the gas-phase dissociation GaFCl → GaCl + F; PBE0-D3(BJ)//ωB97X-D3(BJ) (remark: not checked against measurements); bond dissociation energy at 0 K: 3.05 eV